compound & space group & case & functional & remark & result \\
\hline
La4Sc (110) & I4/mmm & t_film = 10.2 Å & r2SCAN+SOC & - & electronic DOS in a window of about ±0.2 eV centered on the Fermi energy 1.697 states/eV per atom \\
ordered Sn0.1875Si0.3125Ge0.5 & I-4 & Sb dopant on a Si site (Sb_Si) (site 3 of 3), 1-in-10 replacement & HSE06 hybrid DFT & - & calculated largest energy gap near the Fermi level 0.544 eV; calculated highest occupied to lowest unoccupied eigenvalue gap 0.000 eV \\
Bi3Sb3S4Te5 & P1 & Pb substituting for Bi (next to 3 S and 3 Te), 1 in 6 & DFT-LDA & doubtful: it includes the strain energy of another functional's geometry & energy of substitution 0.11 eV \\
SrMgNiGa (11-20) & R3m & t_film = 4.2 Å & HSE06 hybrid DFT & doubtful: it includes the strain energy of another functional's geometry & γ_surf 0.80 J/m2 \\